First-principles data

Ca3Bi2Te6 [R-3m, no. 166] by r2SCANh → net magnetization 0.00 μB/atom
pyrite PtN2 by r²SCAN → net magnetization 0.00 μB/atom
Y3AlC [Pm-3m, no. 221] by r²SCAN → calculated VBM–CBM gap 0.00 eV
BaGdO2 [R-3m] by r²SCAN → maximum local moment m_max 6.89 Bohr magnetons, magnetization 0.00 T, abs(P(EF)) 0.00 %, energy change from FM to the most stable non-FM ordering -8 meV per magnetic atom
tetragonal AgGaS2 by HSEsol → formation enthalpy -0.64 eV per atom [measured: formation enthalpy -302.8 kJ/mol, or -0.7846 eV/atom (298 K, EMF)]
La3Pt4Zn4 [Immm] by r2SCAN, with independent particles → film extinction coefficient at 365 nm 2.65, index of refraction of the film at 365 nm 2.59
Ca2CuO3 [Immm, no. 71], gap: own by Meep, on r2SCAN → mask's best-focus shift between two pitches 16.5 nm, dense L/S contrast of the mask 99.9 %
Fe8Co2Si(10-1) [C2/m, no. 12] by r²SCAN → workfunction 4.48 eV
Zn5Se4S [R3m] by optB86b-vdW → volume 22.4 Å3/atom
Tb3Ir3Ga8 [Immm, no. 71] by r²SCAN → modulus of rigidity 62 GPa, E-modulus 157 GPa
orthorhombic Sm(CO3)(OH) [P212121, no. 19] by r2SCAN+rVV10 → volume 10.3 Å3/atom
Y3Sb2Te(10-13) [P-3m1, no. 164] by r²SCAN → workfunction 3.44 eV
Y4MgAg3 [Pmmm, no. 47] by r²SCAN → formation enthalpy -0.26 eV per atom
Y3Au3Sb4 [I-43d], gap: HSE06 by r2SCAN+rVV10 with the gap of HSE06, with independent particles → thickness needed to block 193 nm light to OD 3 59 nm, index of refraction of the film at 193 nm 1.34, film extinction coefficient at 193 nm 1.86
Li2MgTiO4 [I-4m2, no. 119] by DD-r2SCANH → lowest direct band-to-band transition energy minus band gap in DD-r2SCANH 0.05 eV
BiMnInO5 [Pbam] by r2SCAN+U → formation enthalpy -1.74 eV per atom